Computed values

| compound | space group | case | method | calculated band gap [eV] | experimental value |
|---|---|---|---|---|---|
| θ-Al2O3(100) surface | C2/m | 11.6 Å thick | HSE06@PBE | 6.09 | bulk Al2O3 (θ, C2/m): band gap 7.4 eV |
| CdHgSe2 | P-4m2 | - | WC | 0.00 | - |